orthorhombic VRh2Ir [#40]; r2SCAN; mean Bader charge (V): 1.32 e; mean Bader charge (Rh): -0.35 e; mean Bader charge (Ir): -0.62 e